formula, symmetry, functional, result
Na7Co3Al4O14, C2/m, r2SCAN+rVV10, density 4.29 g/cm³; energy above competing phases 3 meV/atom; cohesive energy 5.10 eV/atom
Sr2SnI6, "R-3m, rhombohedral", r2SCAN+rVV10, density 4.45 g/cm³; energy above competing phases 16 meV/atom; cohesive energy 3.24 eV/atom
CaGa2N2, "P6_3/mmc, hexagonal", r²SCAN, density 5.23 g/cm³; energy above competing phases 9 meV/atom; cohesive energy 4.24 eV/atom
BaSnH, "Cmcm, orthorhombic", r²SCAN, density 5.18 g/cm³; energy above competing phases 40 meV/atom; cohesive energy 3.17 eV/atom; states at Fermi level 0.30 per eV per atom